crystal	symmetry	system	functional	remark	result	experiment
OsSe2	Pa-3	(001) slab, thickness t = 5.9 Å	PBEsol	-	ionization potential (IP) 4.8 eV	-
GeSi5	P-1	C_Ge, substituted fraction x = 1/4	RPBE	-	theoretical largest Eg near the Fermi energy 0.227 eV; theoretical energy of the lowest unoccupied state relative to the highest occupied state 0.227 eV	-
MoSi2-type Hf2Cu	-	(001) slab, thickness t = 16.8 Å	PBEsol	-	density of states within about 0.2 eV of the Fermi energy 1.412 states/eV per atom	-
CsPbBr3	Pnma	(010) surface, 4.5 Å film	MACE-MPA-0 (machine-learned potential)	-	surface energy 0.1 J m-2	-
Ta3Mo3Al2C4	P3m1	-	PW91	-	density of states within about 0.4 eV of the Fermi energy 0.494 states/eV per atom	-
W2TaMoSe8	-	sheet	PBEsol	-	mean nearest-neighbour distance 2.532 angstrom; vertical distance between the top and bottom atoms 3.367 angstrom; unit-cell parameter a 6.608 angstrom; b lattice parameter 11.45 angstrom; average distance between Mo and its 6 nearest neighbours 2.531 angstrom; average distance between Ta and its 6 nearest neighbours 2.557 angstrom	-
HfZrSiGeO8	Pm	-	PBE	-	E_f -2.7 eV/atom	-
ferroelectric LiNbO3	-	neutral Li_i, 40-atom supercell	PBE	-	theoretical largest Eg near the Fermi energy 3.029 eV; theoretical energy of the lowest unoccupied state relative to the highest occupied state 0.000 eV	undoped LiNbO3 (R3c): band gap 4.0 eV (approximate)
RuRh	P4/mmm	-	PBEsol	-	density ρ 12.64 g/cm³; mean nearest-neighbour distance 2.655 angstrom; average distance between Ru and its 12 nearest neighbours 2.666 angstrom; average distance between Rh and its 12 nearest neighbours 2.666 angstrom	-
SrAl2Si2	P-3m1	(10-11) slab, thickness t = 13.1 Å	PBE	doubtful	density of states within about 0.2 eV of the Fermi energy 0.076 states/eV per atom	-
ordered AlP0.8As0.2	R3m	-	PBE	-	E_f -0.6 eV/atom	-
Hg2Zn2S3Se	P3m1	-	PET-MAD-S 1.6 (machine-learned potential)	-	E_f -0.6 eV/atom	-
WN	P6_3mc	neutral V_W, 36-atom supercell	r2SCAN+rVV10	-	density of states within about 0.4 eV of the Fermi energy 0.560 states/eV per atom	-
WSSe	P-6m2	Sb substituting for S, 1 in 8	PBE+D3(BJ)	-	unit-cell parameter a 3.240 angstrom; lattice constant c 12.49 angstrom; average distance from the dopant site to its 3 nearest neighbors 2.732 angstrom; atomic volume change ΔΩ/Ω0 1.809 %	-
W3MoB8	P3m1	-	RPBE	-	E_f -0.4 eV/atom	-
MgZn5O6	P31m	-	rigid-ion Morse (force field)	-	Voigt–Reuss–Hill shear modulus 37.52 GPa; Young's modulus E in the Hill approximation 103.6 GPa; highest Gamma-point phonon wavenumber of the calculated cell 653.0 1/cm; excess enthalpy over a mechanical mixture of P63mc ZnO and P63mc MgO -0.404 meV per atom; Hill-averaged Poisson ratio 0.381; isotropic aggregate VP 6.071 km s⁻¹	-
rutile (TiO2)	-	(100) slab, thickness t = 13.9 Å	PBE	-	surface energy 0.6 J m-2	TiO2 (rutile, P42/mnm): mean surface energy 2.2 J/m² (anhydrous surface)
ordered Sn0.25Ge0.75	R3m	(11-20) slab, hydrogen-terminated film, 4.2 Å thick	r2SCAN	-	surface energy γ relative to the bulk crystal and gas-phase H2 0.328 J m-2	-
TiRhCoAl	P4mm	-	PBEsol	without LO-TO splitting	ω_max(Γ) 400 1/cm	-
1T-SnSe2	P-3m1	two-dimensional crystal, 1 ML	PBE+D3(BJ)	-	cleavage energy Ecl 0.4 J m-2	-
ordered In0.8Al0.2P	R3m	-	PBEsol	-	unit-cell parameter a 4.098 angstrom; lattice constant c 50.22 angstrom	-
Nb2AlC MAX phase	P63/mmc	(10-10) surface, 10.7 Å film	PBEsol	-	density of states within about 0.2 eV of the Fermi energy 0.580 states/eV per atom	-
CuPt-ordered InGaP2	R3m	-	PBEsol	-	unit-cell parameter a 3.973 angstrom; lattice constant c 19.99 angstrom	-
CoNiSi4	P4/mmm	(101) surface, 9.2 Å film	PBE	-	work function Φ 5.0 eV	-
CoNi	R-3m	(10-10) slab, thickness t = 5.6 Å	PBEsol	-	net magnetic moment μ 1.2 μB per atom	-
MgCd2Zn2HgO6	Cm	-	SevenNet-l3i5 (machine-learned potential)	-	bulk modulus B0 102 GPa	-
NbWSe3Te	P3m1	Ta_Nb, substituted fraction x = 1/4	r2SCAN+D3(BJ)	doubtful: the cells may differ in a second way, such as a distortion that only some of them made, so their differences needn't come from the stated change	density of states within about 0.4 eV of the Fermi energy 0.419 states/eV per atom	-
Hf2SSeTe2	P3m1	I_S, substituted fraction x = 1/4	optB88-vdW	doubtful: it includes the strain energy of another functional's geometry	substitution energy 0.6 eV	-
Sn3PbSe4	-	two-dimensional crystal	PBEsol	-	mean nearest-neighbour distance 2.718 angstrom; vertical distance between the top and bottom atoms 2.783 angstrom; unit-cell parameter a 8.515 angstrom; b lattice parameter 8.565 angstrom; average distance between Sn and its 5 nearest neighbours 2.956 angstrom; average distance between Pb and its 5 nearest neighbours 2.974 angstrom	-
tetragonal SiS2	-	(110) slab, thickness t = 7.8 Å	PBEsol	-	ionization potential (IP) 6.7 eV	-
BiSb3TeSe5	-	two-dimensional crystal	PET-OMAD-S (machine-learned potential)	-	E_f -0.2 eV/atom	-
Ga2AlN3	Imm2	(010) surface, 14.3 Å film	r2SCAN	doubtful: it includes the strain energy of another functional's geometry	surface energy 2.1 J m-2	-